First-principles data

According to PBE, Al2NP (space group R3m, rhombohedral) ((0001) in-plane biaxial strain of -1.5%) (remark: without LO-TO splitting) has a highest-frequency Γ mode without LO–TO splitting of 629 cm-1.

At the GFN1-xTB (tight binding) level, ordered Si0.5Sn0.5 (space group Fm-3m, cubic) shows an energy per atom referenced to the P-3m1 structure of -88.53 meV atom⁻¹.